## Hf3TiSe4Te4 [P3m1, no. 156], neutral tellurium vacancy (VTe) (site 1 of 4), 36-atom supercell
r²SCAN+D3(BJ) results
density of states N(E) averaged over approximately EF ± 0.4 eV: 0.367 states/eV per atom

## Zr2ZnN [R-3m], Hf substituting for Zr, 1 in 14
PET-MAD-S 1.6 (machine-learned potential) results
energy of substitution: -0.04 eV

## Sc2Co3Al [P6_3/mmc, no. 194]
DFT (PBEsol) results
stiffness matrix element C33: 244.0 GPa
stiffness matrix element C44: 34.61 GPa
Poisson's ratio (Hill): 0.329
longitudinal sound velocity vl (polycrystalline): 6.177 km s⁻¹
transverse wave speed cT in a polycrystalline solid: 3.118 km s⁻¹
Debye temperature derived from elastic moduli: 435.4 K

## TaRuRhGa [I-4m2, no. 119], (1 0 0) surface, film 8.2 angstroms in thickness
DFT (r2SCAN) results
electron work function: 4.59 eV